Relaxed structures from a DFT study of N on O's site near the interface of SiO2 on Si(001)

They can include metastable forms and reference structures, such as a clean host or a free molecule. Learned potentials proposed many of the starting structures, and made any amorphous part.

A periodic cell (H6NO85Si166, charge +1), relaxed in r2SCAN:
258
Lattice="12.1738 0 0 0 12.1738 0 -0.3008 0.1299 29.8115" pbc="T T T"
O 0.967 8.323 0.014
O 5.973 6.079 0.103
Si 9.379 11.245 0.101
N 3.831 1.412 0.233
Si 2.457 8.961 0.389
Si 2.277 0.954 0.467
O 10.419 10.069 0.486
Si 5.33 1.942 0.623
Si 4.486 5.552 0.614
Si 11.728 7.666 0.628
Si 7.124 10.592 0.618
Si 11.933 3.904 0.737
Si 7.467 6.626 0.656
Si 9.589 3.283 0.881
O 9.903 0.293 1.013
Si 2.309 10.998 1.704
Si 3.526 7.347 1.839
Si 6.128 0.098 1.934
Si 7.205 8.602 1.924
Si 10.905 9.422 1.932
Si 1.104 2.425 1.979
Si 8.421 4.961 2.017
Si 12.117 5.863 2.005
Si 4.83 3.743 2.075
Si 9.666 1.387 2.209
Si 4.18 11.575 3.122
Si 5.336 8.014 3.237
Si 0.515 10.403 3.169
Si 2.937 3.119 3.295
Si 1.775 6.641 3.263
Si 9.038 9.084 3.331
Si 7.818 0.682 3.437
Si 6.658 4.28 3.405
Si 10.248 5.544 3.385
Si 11.572 1.78 3.462
Si 3.562 1.214 4.575
Si 5.993 6.175 4.647
Si 1.132 8.546 4.566
Si 4.756 9.813 4.627
Si 10.872 3.679 4.713
Si 2.365 4.901 4.723
Si 8.452 10.952 4.683
Si 12.124 12.101 4.733
Si 7.219 2.477 4.795
Si 9.652 7.335 4.765
Si 1.783 0.605 6.018
Si 5.344 1.834 6.026
Si 4.204 5.517 6.037
Si 11.521 7.964 6.026
Si 2.94 9.161 5.977
Si 6.598 10.368 6.012
Si 9.066 3.072 6.095
Si 0.524 4.3 6.052
Si 7.804 6.728 6.064
Si 10.264 11.551 6.059
Si 9.671 1.225 7.413
Si 1.144 2.448 7.378
Si 4.78 3.671 7.393
Si 8.427 4.902 7.43
Si -0.072 6.133 7.403
Si 3.569 7.349 7.381
Si 7.204 8.555 7.416
Si 10.882 9.748 7.431
Si 2.362 10.966 7.392
Si 5.992 12.193 7.389
Si 7.824 0.634 8.746
Si 2.958 3.073 8.746
Si 11.495 1.854 8.754
Si 6.6 4.269 8.77
Si 10.272 5.518 8.759
Si 1.756 6.724 8.752
Si 5.391 7.931 8.772
Si 9.043 9.139 8.779
Si 0.534 10.39 8.766
Si 4.176 11.573 8.755
Si -0.072 0.049 10.127
Si 3.564 1.243 10.103
Si 7.232 2.455 10.126
Si 10.897 3.689 10.118
Si 2.372 4.895 10.118
Si 5.986 6.089 10.144
Si 9.636 7.301 10.145
Si 1.127 8.545 10.102
Si 4.785 9.761 10.122
Si 8.435 10.992 10.111
Si 1.747 0.658 11.491
Si 5.392 1.843 11.458
Si 9.062 3.1 11.476
Si 0.568 4.274 11.481
Si 4.169 5.491 11.529
Si 7.815 6.675 11.519
Si 11.48 7.923 11.465
Si 2.95 9.133 11.453
Si 6.609 10.39 11.47
Si 10.259 11.623 11.464
Si 9.679 1.294 12.83
Si -0.034 6.1 12.818
Si 7.186 8.545 12.798
Si 10.832 9.764 12.775
Si 2.335 10.958 12.779
Si 5.995 12.219 12.837
Si 1.188 2.481 12.9
Si 4.806 3.635 12.861
Si 8.444 4.861 12.929
Si 3.532 7.343 12.864
Si 8.989 9.196 14.13
Si 0.498 10.322 14.1
Si 4.141 11.549 14.144
Si 7.828 0.745 14.17
Si 11.496 1.901 14.219
Si 10.356 5.509 14.197
Si 5.373 7.975 14.181
Si 3.051 3.007 14.299
Si 6.578 4.223 14.293
Si 1.736 6.692 14.263
Si 9.72 7.4 15.444
Si 8.368 11.064 15.445
Si -0.1 12.153 15.426
Si 5.975 6.16 15.505
Si 3.594 1.099 15.641
Si 10.925 3.709 15.645
Si 2.507 4.887 15.614
Si 1.048 8.543 15.566
Si 4.774 9.781 15.563
Si 7.149 2.388 15.76
Si 7.944 6.589 16.669
Si 10.279 11.442 16.733
Si 1.773 0.105 16.819
Si 2.827 9.352 16.833
Si 6.442 10.928 16.794
Si 8.893 3.549 16.898
Si 0.683 4.324 16.94
Si 11.248 8.463 16.903
Si 5.539 1.049 17.018
Si 4.305 5.568 17.035
O 8.293 5.06 17.136
O 10.734 9.96 17.262
O 2.319 10.822 17.331
O 0.401 5.788 17.595
H 4.795 4.34 17.729
H 10.034 0.157 17.899
O 7.849 7.622 17.926
O 1.256 0.771 18.209
O 1.036 3.357 18.207
O 3.06 8.419 18.171
O 6.895 10.159 18.184
O 9.241 3.096 18.431
O 11.345 7.844 18.408
Si 4.139 7.301 18.669
Si 11.715 6.342 18.848
Si 7.029 8.676 18.831
O 10.377 5.463 18.983
O 5.533 8.081 18.962
Si 1.58 2.096 19.061
Si 4.605 1.353 19.223
O 3.192 2.193 19.241
Si 9.673 4.147 19.602
O 4.331 12.025 19.814
O 3.71 6.723 20.145
O 5.614 2.152 20.207
O 0.433 6.323 20.174
O 7.826 8.813 20.223
O 8.393 4.641 20.423
O 0.786 1.978 20.464
O 10.765 3.421 20.506
H 2.14 11.007 20.593
O 6.06 5.724 20.789
O 10.584 0.878 21.142
O 7.997 1.491 21.073
H 2.426 7.952 21.101
O 8.697 11.16 21.109
Si 3.468 11.39 21.063
Si 11.535 2.199 21.197
Si 4.702 6.359 21.401
Si 6.551 2.046 21.524
Si 7.267 4.937 21.519
Si 8.123 9.71 21.539
Si 9.098 0.45 21.643
Si 0.55 6.938 21.662
O 4.22 10.099 21.684
O 1.737 8.025 21.769
O 11.334 7.662 22.038
O 6.73 3.535 22.132
O 3.353 0.35 22.215
O 5.069 7.702 22.209
O 3.998 5.248 22.333
O 6.731 9.822 22.342
O 9.218 9.062 22.511
O 5.864 1.088 22.647
O 0.773 5.67 22.641
Si 5.241 9.261 22.6
O 11.777 2.653 22.729
O 7.785 5.869 22.739
Si 4.337 1.144 23.217
O 3.888 2.69 23.164
O 9.967 4.58 23.186
Si 10.411 8.252 23.209
O 9.005 0.532 23.26
Si 3.867 4.233 23.587
Si 8.962 5.672 23.834
Si 10.99 3.517 23.85
O 9.754 7.052 24.087
Si 1.066 5.306 24.178
O 11.307 9.157 24.217
O 4.979 9.426 24.2
O 2.448 4.502 24.3
O 11.289 0.238 24.431
Si 9.839 0.936 24.574
O 4.242 0.473 24.696
O 10.078 2.526 24.738
O -0.107 4.33 24.742
O 5.036 4.503 24.683
O 1.132 6.671 25.026
O 1.693 12 24.953
O 4.811 7.044 25.145
O 8.381 5.145 25.237
Si 5.433 8.502 25.456
O 7.06 8.486 25.611
Si 0.211 12.171 25.581
Si 3.075 0.114 25.762
Si 11.182 9.391 25.823
O 9.073 0.44 25.887
Si 4.943 5.607 25.864
O 9.586 9.431 26.077
O -0.252 10.769 26.29
O 0.29 1.342 26.524
Si 1.111 7.383 26.471
O 2.259 8.525 26.5
O 11.862 8.151 26.638
Si 8.076 9.269 26.608
O 2.878 1.393 26.746
Si 7.762 5.078 26.715
O 3.306 11.011 26.723
O 3.671 5.249 26.775
O 6.277 5.711 26.763
O 7.456 10.754 26.815
O 4.817 8.975 26.885
O 7.531 3.542 27.143
Si 3.321 9.487 27.243
Si 8.294 12.09 27.175
Si 1.518 1.937 27.446
O 1.722 3.559 27.61
O 1.374 6.218 27.59
O 8.738 5.885 27.738
O 7.303 1.035 27.773
Si 2.459 5.008 27.801
O 8.186 8.487 28.022
Si 7.364 2.531 28.378
O 9.344 11.71 28.351
Si 8.741 7.155 28.769
O 3.012 9.391 28.841
O 1.156 1.233 28.872
H -0.126 4.276 29.147
H 6.027 10.5 29.195
O 6.011 2.689 29.262
O 8.666 2.802 29.299
O 3.14 5.17 29.276
O 10.269 7.406 29.327

A periodic cell (H6NO85Si166, charge +1), relaxed in r2SCAN:
258
Lattice="12.1738 0 0 0 12.1738 0 -0.3008 0.1299 29.8115" pbc="T T T"
O 0.94 8.383 0.03
O 5.963 6.06 0.092
Si 9.393 11.187 0.111
Si 2.393 9.107 0.407
O 10.451 10.053 0.548
Si 4.443 5.62 0.59
Si 7.471 6.593 0.631
Si 11.747 7.62 0.633
Si 7.136 10.495 0.591
Si 12.09 3.692 0.782
Si 5.764 2.071 0.888
Si 9.721 3.254 0.869
O 9.84 0.282 0.99
N 1.552 0.437 1.291
Si 3.476 7.41 1.806
Si -0.015 5.75 1.947
Si 7.189 8.535 1.936
Si 6.066 12.148 1.899
Si 1.103 2.015 2.016
Si 4.706 3.749 2.022
Si 8.447 4.904 1.957
Si 10.887 9.328 1.98
Si 2.137 11.045 1.952
Si 9.631 1.356 2.208
Si 1.77 6.58 3.248
Si 5.305 7.961 3.231
Si 4.129 11.524 3.198
Si 2.883 2.948 3.288
Si 6.651 4.208 3.34
Si 10.268 5.481 3.35
Si 0.426 10.249 3.343
Si 7.777 0.636 3.428
Si 9.009 9.015 3.351
Si 11.51 1.679 3.529
Si 3.562 1.149 4.638
Si 5.965 6.103 4.604
Si 1.104 8.404 4.634
Si 4.737 9.737 4.64
Si 10.848 3.619 4.705
Si 2.343 4.798 4.659
Si 8.41 10.891 4.676
Si 7.168 2.428 4.776
Si 9.644 7.249 4.752
Si 12.059 12.015 4.811
Si 1.75 0.536 6.049
Si 0.509 4.235 6.037
Si 4.175 5.431 6.002
Si 7.779 6.648 6.039
Si 2.919 9.085 5.998
Si 6.569 10.309 6.026
Si 5.333 1.782 6.067
Si 9.031 3.016 6.08
Si 11.482 7.867 6.066
Si 10.197 11.487 6.106
Si 9.626 1.179 7.422
Si 1.121 2.395 7.379
Si 4.759 3.626 7.402
Si 8.397 4.838 7.422
Si 12.08 6.043 7.416
Si 3.557 7.264 7.367
Si 7.185 8.482 7.399
Si 10.841 9.672 7.446
Si 2.339 10.895 7.404
Si 5.975 12.132 7.406
Si 7.797 0.584 8.767
Si 11.467 1.804 8.752
Si 2.933 3.025 8.75
Si 6.577 4.221 8.779
Si 10.243 5.447 8.763
Si 1.738 6.662 8.751
Si 5.37 7.865 8.764
Si 9.008 9.068 8.79
Si 0.502 10.331 8.769
Si 4.151 11.517 8.764
Si 3.54 1.195 10.103
Si 7.206 2.408 10.136
Si 10.871 3.632 10.125
Si 2.354 4.845 10.125
Si 1.106 8.487 10.098
Si 4.768 9.701 10.116
Si 8.414 10.934 10.115
Si -0.098 12.172 10.123
Si 5.97 6.041 10.15
Si 9.616 7.238 10.15
Si 2.928 9.088 11.447
Si 1.721 0.616 11.489
Si 5.364 1.801 11.461
Si 9.038 3.053 11.485
Si 0.544 4.231 11.483
Si 4.149 5.449 11.533
Si 7.795 6.627 11.526
Si 11.46 7.874 11.466
Si 6.586 10.341 11.47
Si 10.238 11.573 11.465
Si 9.665 1.25 12.832
Si -0.052 6.056 12.824
Si 7.17 8.501 12.802
Si 10.817 9.719 12.778
Si 2.314 10.916 12.772
Si 5.975 12.176 12.832
Si 1.166 2.441 12.902
Si 4.789 3.597 12.863
Si 8.427 4.819 12.936
Si 3.514 7.306 12.864
Si 8.973 9.157 14.13
Si 0.482 10.292 14.1
Si 4.12 11.514 14.136
Si 7.81 0.709 14.16
Si 11.477 1.869 14.227
Si 10.336 5.474 14.202
Si 5.353 7.941 14.18
Si 3.031 2.977 14.295
Si 6.559 4.191 14.294
Si 1.719 6.662 14.261
Si 8.354 11.033 15.436
Si -0.112 12.124 15.435
Si 5.962 6.132 15.508
Si 9.705 7.367 15.453
Si 3.577 1.068 15.63
Si 2.499 4.862 15.609
Si 1.034 8.515 15.567
Si 4.756 9.751 15.56
Si 7.142 2.358 15.748
Si 10.912 3.684 15.655
Si 7.928 6.562 16.674
Si 10.259 11.413 16.729
Si 1.766 0.084 16.824
Si 2.811 9.33 16.828
Si 6.427 10.905 16.776
Si 8.875 3.522 16.9
Si 0.678 4.311 16.934
Si 11.235 8.439 16.897
Si 5.531 1.028 16.99
Si 4.293 5.548 17.038
O 8.268 5.029 17.143
O 10.708 9.931 17.263
O 2.304 10.797 17.335
O 0.423 5.777 17.601
H 4.781 4.326 17.744
H 10.008 0.129 17.894
O 7.834 7.594 17.936
O 1.281 0.759 18.223
O 1.037 3.343 18.2
O 3.046 8.402 18.171
O 6.886 10.146 18.169
O 9.217 3.073 18.44
O 11.343 7.828 18.407
Si 4.132 7.293 18.664
Si 11.715 6.327 18.839
Si 7.021 8.668 18.822
O 10.382 5.435 18.942
O 5.522 8.081 18.965
Si 1.601 2.098 19.056
Si 4.629 1.371 19.19
O 3.215 2.211 19.236
Si 9.669 4.139 19.586
O 4.35 12.05 19.797
O 5.666 2.166 20.155
O 0.397 6.308 20.19
O 3.704 6.733 20.151
O 7.828 8.837 20.209
O 8.405 4.672 20.413
O 0.812 1.996 20.466
O 10.762 3.419 20.497
H 2.123 11.092 20.576
O 6.076 5.787 20.787
H 2.416 7.989 21.044
Si 3.459 11.449 21.039
O 8.054 1.548 21.093
O 8.704 11.202 21.107
O 10.626 0.891 21.18
Si 11.563 2.224 21.197
Si 4.71 6.406 21.401
Si 6.585 2.089 21.485
Si 7.278 4.982 21.501
Si 8.113 9.751 21.515
Si 0.541 6.993 21.643
Si 9.13 0.479 21.658
O 1.708 8.104 21.687
O 4.183 10.15 21.673
O 11.327 7.716 22.032
O 6.727 3.58 22.101
O 3.368 0.428 22.18
O 5.053 7.761 22.203
O 4.029 5.287 22.344
O 6.711 9.884 22.297
O 9.191 9.099 22.506
O 5.895 1.129 22.602
Si 5.225 9.325 22.575
O 11.817 2.719 22.719
O 0.808 5.765 22.663
O 7.803 5.906 22.727
Si 4.377 1.186 23.181
O 3.927 2.732 23.211
O 10.009 4.651 23.154
Si 10.4 8.311 23.196
O 9.046 0.542 23.283
Si 3.891 4.284 23.604
Si 11.021 3.586 23.828
Si 8.988 5.722 23.811
O 9.758 7.111 24.088
Si 1.095 5.384 24.195
O 11.289 9.243 24.191
O 4.98 9.532 24.176
O 2.47 4.565 24.31
O 11.371 0.365 24.422
O 4.321 0.456 24.637
Si 9.892 0.999 24.571
O 10.091 2.597 24.711
O -0.086 4.402 24.735
O 5.055 4.577 24.703
O 1.756 12.057 24.951
O 1.176 6.742 25.059
O 4.878 7.15 25.081
O 8.419 5.16 25.209
Si 5.436 8.62 25.434
O 7.06 8.589 25.607
Si 0.276 12.252 25.574
Si 3.152 0.203 25.719
Si 5 5.734 25.829
Si 11.18 9.489 25.796
O 9.181 0.486 25.917
O 9.589 9.524 26.071
O -0.244 10.864 26.26
Si 1.129 7.535 26.462
O 2.234 8.722 26.462
O 0.401 1.411 26.553
O 2.999 1.596 26.558
O 11.857 8.253 26.61
Si 8.086 9.338 26.61
Si 7.805 5.143 26.687
O 6.335 5.803 26.727
O 3.726 5.507 26.768
O 7.473 10.829 26.818
O 3.351 11.179 26.795
O 4.792 9.078 26.859
O 7.553 3.619 27.165
Si 8.372 12.119 27.181
Si 1.667 2.192 27.266
O 1.758 3.812 27.317
Si 3.314 9.623 27.26
O 1.423 6.435 27.633
Si 2.491 5.207 27.738
O 8.789 5.947 27.694
O 7.406 1.095 27.778
O 8.202 8.538 28.016
Si 7.563 2.578 28.374
O 9.385 11.668 28.365
O 1.613 1.74 28.829
Si 8.755 7.192 28.753
O 2.993 9.485 28.856
O 8.913 2.827 29.206
H -0.024 4.078 29.176
O 3.138 5.185 29.232
H 6.038 10.414 29.167
O 10.274 7.426 29.321
Si 1.197 0.249 29.405
O 6.295 2.732 29.422

A periodic cell (H6NO85Si166, net moment 1 μB), relaxed in r2SCAN:
258
Lattice="12.1738 0 0 0 12.1738 0 -0.3008 0.1299 29.8115" pbc="T T T"
O 0.956 8.328 0.006
O 5.957 6.134 0.098
Si 9.268 11.214 0.108
Si 5.017 2.459 0.218
Si 2.446 8.951 0.426
O 10.298 10.042 0.513
Si 11.726 7.665 0.64
Si 6.99 10.552 0.588
Si 2.7 0.775 0.749
Si 12.02 3.872 0.741
Si 4.461 5.683 0.673
Si 7.457 6.647 0.661
N 4.512 0.894 0.797
Si 9.667 3.286 0.845
O 9.794 0.288 0.974
Si 2.282 10.885 1.798
Si 5.674 12.115 1.804
Si 1.22 2.337 1.919
Si 3.494 7.404 1.873
Si 7.165 8.599 1.944
Si 10.842 9.396 1.939
Si 8.436 4.952 1.968
Si 12.123 5.848 1.984
Si 4.792 3.852 2.055
Si 9.575 1.388 2.17
Si 7.569 0.724 3.235
Si 0.428 10.389 3.196
Si 2.932 3.133 3.317
Si 1.752 6.638 3.281
Si 5.315 8.001 3.277
Si 8.985 9.087 3.347
Si 4.06 11.397 3.322
Si 11.559 1.746 3.381
Si 6.662 4.283 3.366
Si 10.24 5.545 3.36
Si 3.52 1.196 4.582
Si 10.865 3.65 4.649
Si 5.984 6.15 4.633
Si 1.079 8.528 4.567
Si 8.323 11.014 4.569
Si 7.155 2.458 4.735
Si 2.354 4.9 4.73
Si 12.067 12.112 4.721
Si 9.616 7.321 4.753
Si 4.729 9.706 4.756
Si 1.731 0.604 6.018
Si 5.309 1.821 6.021
Si 9.033 3.044 6.025
Si 0.491 4.288 6.031
Si 4.189 5.51 6.041
Si 11.474 7.952 6.026
Si 2.868 9.107 6.03
Si 6.584 10.364 6.035
Si 10.165 11.571 5.99
Si 7.776 6.716 6.061
Si 9.627 1.224 7.382
Si 1.106 2.447 7.371
Si 4.751 3.659 7.386
Si 8.402 4.87 7.39
Si 12.066 6.113 7.387
Si 3.533 7.312 7.407
Si 7.194 8.545 7.416
Si 10.814 9.765 7.381
Si 2.317 10.96 7.386
Si 5.96 12.19 7.389
Si 7.796 0.633 8.739
Si 11.454 1.845 8.736
Si 2.925 3.066 8.739
Si 10.236 5.497 8.74
Si 0.474 10.391 8.737
Si 4.138 11.566 8.749
Si 6.579 4.255 8.754
Si 1.713 6.694 8.759
Si 5.365 7.93 8.768
Si 9.02 9.133 8.779
Si 12.064 0.044 10.113
Si 3.532 1.237 10.095
Si 7.208 2.45 10.12
Si 10.867 3.678 10.106
Si 2.341 4.877 10.123
Si 5.968 6.082 10.128
Si 9.616 7.287 10.131
Si 1.084 8.541 10.076
Si 4.757 9.758 10.115
Si 8.41 10.989 10.103
Si 5.365 1.837 11.448
Si 2.913 9.13 11.432
Si 1.714 0.65 11.48
Si 9.038 3.093 11.473
Si 0.536 4.258 11.479
Si 4.147 5.485 11.517
Si 7.794 6.668 11.508
Si 11.455 7.912 11.457
Si 6.583 10.388 11.461
Si 10.232 11.616 11.46
Si 9.662 1.289 12.826
Si -0.054 6.091 12.813
Si 3.507 7.341 12.847
Si 7.166 8.54 12.787
Si 10.812 9.756 12.77
Si 2.306 10.952 12.768
Si 5.973 12.216 12.829
Si 1.161 2.47 12.899
Si 4.788 3.632 12.851
Si 8.428 4.858 12.923
Si 8.969 9.187 14.12
Si 0.478 10.319 14.098
Si 4.117 11.543 14.132
Si 7.81 0.741 14.158
Si 11.476 1.892 14.225
Si 10.339 5.503 14.196
Si 5.35 7.971 14.164
Si 3.032 3.003 14.287
Si 6.56 4.221 14.282
Si 1.718 6.69 14.251
Si 9.702 7.395 15.443
Si 8.354 11.059 15.432
Si -0.113 12.148 15.438
Si 5.963 6.162 15.496
Si 3.577 1.094 15.63
Si 2.498 4.888 15.599
Si 1.034 8.539 15.565
Si 4.755 9.775 15.553
Si 7.141 2.389 15.745
Si 10.917 3.706 15.651
Si 7.929 6.588 16.666
Si 10.259 11.432 16.729
Si 1.77 0.101 16.824
Si 2.814 9.345 16.83
Si 6.428 10.922 16.771
Si 8.878 3.55 16.894
Si 0.689 4.318 16.935
Si 11.233 8.458 16.893
Si 5.534 1.045 16.99
Si 4.295 5.569 17.024
O 8.276 5.059 17.144
O 10.709 9.95 17.266
O 2.309 10.814 17.336
O 0.407 5.779 17.598
H 4.786 4.343 17.725
H 10.004 0.143 17.898
O 7.833 7.617 17.93
O 1.289 0.773 18.228
O 1.081 3.358 18.202
O 3.054 8.415 18.175
O 6.879 10.161 18.169
O 9.222 3.093 18.432
O 11.337 7.838 18.401
Si 4.137 7.298 18.664
Si 11.714 6.339 18.84
Si 7.019 8.684 18.823
O 10.378 5.455 18.977
O 5.524 8.088 18.974
Si 1.625 2.104 19.064
Si 4.649 1.343 19.203
O 3.238 2.191 19.262
Si 9.678 4.138 19.594
O 4.371 12.014 19.795
O 3.717 6.712 20.146
O 5.7 2.114 20.174
O 0.426 6.326 20.17
O 7.824 8.846 20.211
O 8.414 4.637 20.439
O 0.831 2.005 20.473
O 10.78 3.406 20.481
H 2.175 11.002 20.575
O 6.083 5.746 20.781
Si 3.502 11.393 21.042
O 10.646 0.862 21.133
H 2.454 7.942 21.075
O 8.688 11.194 21.13
O 8.088 1.542 21.163
Si 11.568 2.205 21.187
Si 4.716 6.357 21.398
Si 6.601 2.054 21.519
Si 7.279 4.95 21.518
Si 8.133 9.728 21.534
Si 9.17 0.454 21.68
Si 0.576 6.945 21.651
O 1.758 8.04 21.734
O 4.25 10.113 21.69
O 6.718 3.552 22.122
O 11.372 7.668 22.062
O 3.384 0.373 22.175
O 5.067 7.702 22.212
O 4.04 5.226 22.33
O 6.755 9.804 22.365
O 9.259 9.084 22.473
O 5.908 1.083 22.624
O 0.83 5.673 22.62
Si 5.256 9.258 22.61
O 11.778 2.672 22.721
O 7.795 5.882 22.74
Si 4.382 1.125 23.195
O 3.931 2.671 23.208
O 10.004 4.637 23.171
Si 10.435 8.284 23.207
O 9.173 0.486 23.301
Si 3.908 4.225 23.598
Si 11.01 3.559 23.837
Si 8.981 5.708 23.829
O 9.755 7.098 24.084
Si 1.112 5.324 24.164
O 11.316 9.203 24.217
O 4.982 9.423 24.208
O 2.486 4.509 24.302
O 4.32 0.375 24.635
O 11.417 0.394 24.635
Si 9.921 0.985 24.638
O 10.076 2.592 24.734
O -0.071 4.357 24.724
O 5.072 4.509 24.694
O 1.184 6.705 24.987
O 1.755 12.019 25.026
O 4.815 7.045 25.148
O 8.416 5.173 25.233
Si 5.438 8.502 25.467
O 7.067 8.489 25.607
Si 11.198 9.393 25.832
Si 0.318 12.174 25.758
Si 3.184 12.277 25.754
O 9.114 0.484 25.921
Si 4.972 5.614 25.874
O 9.601 9.45 26.078
O -0.207 10.741 26.343
Si 1.133 7.384 26.452
O 2.263 8.544 26.527
O 3.104 1.462 26.648
O 11.867 8.125 26.605
Si 8.082 9.288 26.597
Si 7.798 5.108 26.713
O 7.45 10.779 26.745
O 3.72 5.246 26.805
O 6.312 5.737 26.757
O 3.362 11.027 26.766
O 0.516 1.202 26.871
O 4.823 8.965 26.899
O 7.567 3.568 27.123
Si 8.29 12.096 27.167
Si 3.335 9.492 27.283
O 1.378 6.184 27.531
Si 1.839 1.902 27.569
O 1.861 3.533 27.698
O 8.756 5.924 27.736
O 7.321 1.066 27.756
Si 2.505 5.036 27.836
O 8.185 8.521 28.016
Si 7.476 2.555 28.367
O 9.289 11.651 28.356
Si 8.739 7.191 28.779
O 3.012 9.405 28.873
O 1.965 1.178 29.009
H -0.102 4.285 29.138
H 6 10.321 29.131
O 8.824 2.826 29.209
O 3.119 5.33 29.305
O 10.27 7.429 29.319
O 6.206 2.717 29.361
